First-principles data

Compound; Space group; System; Method; Remark; Result
ZnO; -; complex formed by zinc-site copper and oxygen-site nitrogen (Cu_Zn–N_O), charge +2, spin 1, about Cs symmetry, nucleus: O with 1 N at 1.36 Å and 2 Zn at 2.11 Å, 1.36 Å from the atom with the most spin; r²SCAN on HSE06 geometries; -; "e²qQ/h for ¹⁷O -10.6 MHz; atomic spin population (Voronoi partitioning) 0.239 electrons"
ordered Hf0.5Zr0.5O2; No. 7; zirconium-site aluminum (Al_Zr), polar orthorhombic phase, Hf and Zr in alternate (001) planes, charge +1, spin 1, about C1 symmetry, nucleus: O with 1 Al at 1.95 Å, 1 Zr at 2.05 Å and 1 Hf at 2.19 Å, 2.4 Å from the atom with the most spin; r²SCAN on HSE06 geometries; a lower, rearranged state exists; "e²qQ/h for ¹⁷O -1.84 MHz; atomic spin population (Voronoi partitioning) 0.191 electrons"
monoclinic HfO2; No. 14; hafnium-site gold (Au_Hf), charge 0, spin 1/2, about C1 symmetry, nucleus: O with 3 Hf at 2.07 to 2.15 Å, 2.7 Å from the atom with the most spin; r²SCAN on HSE06 geometries; this charge is never the stable one; "e²qQ/h for ¹⁷O 1.04 MHz; atomic spin population (Voronoi partitioning) 0.024 electrons"
anatase TiO2; No. 141; oxygen-site nitrogen (N_O), charge 0, spin 1/2, about C2v symmetry, nucleus: O with 3 Ti at 1.91 to 1.97 Å, 3.83 Å from the atom with the most spin, mean of 2 alike; r²SCAN on HSE06 geometries; this charge is never the stable one; "e²qQ/h for ¹⁷O -0.76 MHz; atomic spin population (Voronoi partitioning) -0.001 electrons"
β-Ga2O3; -; gallium-site manganese (Mn_Ga), charge 0, spin 2, on the Ga site with 6 O at a mean 2.00 Å, about C1 symmetry, nucleus: O with 3 Ga at 1.84 to 2.03 Å and 1 Mn at 2.21 Å, 2.21 Å from the atom with the most spin; DD-PBE0 on HSE06 geometries; the sign means little, as η is near 1; e²qQ/h for ¹⁷O 3.05 MHz
alpha-Al2O3; -; complex formed by aluminum-site carbon and an aluminum-site vacancy (C_Al–V_Al), charge 0, spin 1, about C1 symmetry, nucleus: O with 3 Al at 1.87 to 1.94 Å, 5.09 Å from the atom with the most spin; r²SCAN on HSE06 geometries; the ground state is unsure; "e²qQ/h for ¹⁷O -10.8 MHz; atomic spin population (Voronoi partitioning) 0.676 electrons"
zinc-blende Si0.5Ge0.5; -; complex formed by the hydrogen interstitial and the oxygen interstitial (H_i–O_i), an ordered alloy, charge 0, spin 1/2, about Cs symmetry, nucleus: O with 1 Si at 1.63 Å and 1 Ge at 1.85 Å, part of the defect, 2.6 Å from the atom with the most spin; DD-PBE0 on HSE06 geometries; "this charge is never the stable one; the sign means little, as η is near 1"; e²qQ/h for ¹⁷O -4.80 MHz
low quartz (SiO2); -; carbon interstitial (C_i), charge -1, spin 1/2, about C1 symmetry, nucleus: O with 1 C at 1.33 Å and 1 Si at 1.84 Å, part of the defect, 1.33 Å from the atom with the most spin; HSE06 hybrid DFT; the sign means little, as η is near 1; "e²qQ/h for ¹⁷O -9.40 MHz; EFG asymmetry parameter η 0.97"
hafnon (HfSiO4); -; hydrogen interstitial (H_i), charge 0, spin 1/2, about C2 symmetry, nucleus: O with 1 Si at 1.64 Å and 2 Hf at 2.14 to 2.21 Å, 2.04 Å from the atom with the most spin, mean of 2 alike; DD-PBE0 on HSE06 geometries; "this charge is never the stable one; the sign means little, as η is near 1"; e²qQ/h for ¹⁷O -2.85 MHz
monoclinic ZrO2; -; complex formed by oxygen-site nitrogen and the hydrogen interstitial (N_O–H_i), charge +1, spin 1/2, on the O site with 3 Zr at a mean 2.09 Å, about C1 symmetry, nucleus: O with 3 Zr at 2.05 to 2.20 Å, 2.64 Å from the atom with the most spin; r²SCAN on HSE06 geometries; "this charge is never the stable one; the sign means little, as η is near 1"; e²qQ/h for ¹⁷O -1.33 MHz
c-In2O3; -; indium-site manganese (Mn_In), charge +1, spin 3/2, on the In site with 6 O at a mean 2.18 Å, about S6 symmetry, nucleus: O with 4 In at 2.11 to 2.23 Å, 4.02 Å from the atom with the most spin, mean of 6 alike; r²SCAN on HSE06 geometries; -; "e²qQ/h for ¹⁷O 1.61 MHz; atomic spin population (Voronoi partitioning) 0.000 electrons"
InGaZnO4; P2/m; Al on Ga's site next to Zn on Ga's site, Ga and Zn ordered in rows, charge 0, spin 1/2, about Cs symmetry, nucleus: O with 1 Al at 1.84 Å and 2 Zn at 2.09 to 2.10 Å, with the most spin; r²SCAN on HSE06 geometries; -; "e²qQ/h for ¹⁷O -8.51 MHz; atomic spin population (Voronoi partitioning) 0.590 electrons"
rutile GeO2; No. 136; oxygen-site vacancy (V_O), charge +1, spin 1/2, about C2v symmetry, nucleus: O with 3 Ge at 1.85 to 1.95 Å, 3.35 Å from the atom with the most spin, mean of 4 alike; r²SCAN on HSE06 geometries; this charge is never the stable one; "e²qQ/h for ¹⁷O 7.31 MHz; atomic spin population (Voronoi partitioning) 0.019 electrons"
antiferrodistortive TiSrO3; -; titanium-site aluminum (Al_Ti), charge 0, spin 1/2, about C1 symmetry, nucleus: O with 1 Al at 1.91 Å, 1 Ti at 1.91 Å and 3 Sr at 2.74 to 2.78 Å, 2.62 Å from the atom with the most spin; PBEsol on HSE06 geometries; "this charge is never the stable one; some of the distortion may be the host's own; the sign means little, as η is near 1"; e²qQ/h for ¹⁷O 1.37 MHz
cubic Y2O3; -; oxygen self-interstitial (O_i), charge +1, spin 1/2, about C1 symmetry, nucleus: O with 4 Y at 2.22 to 2.33 Å, 2.94 Å from the atom with the most spin; r²SCAN on HSE06 geometries; -; "e²qQ/h for ¹⁷O -1.08 MHz; atomic spin population (Voronoi partitioning) 0.029 electrons"
ZrSiO4; I41/amd; vacancy of O, charge -1, spin 1/2, about Cs symmetry, nucleus: O with 1 Si at 1.61 Å and 2 Zr at 2.21 to 2.26 Å, 2.26 Å from the atom with the most spin; DD-PBE0 on HSE06 geometries; the sign means little, as η is near 1; e²qQ/h for ¹⁷O 2.76 MHz